DFT results

According to r2SCAN, In substituting for Pt in L12 TiPt3 in Pm-3m (4.17% In) has a lattice constant a of 3.935 Å, a mean distance from the doped site to its 12 nearest neighbours of 2.828 Å and a change in volume per atom of 1.102 %.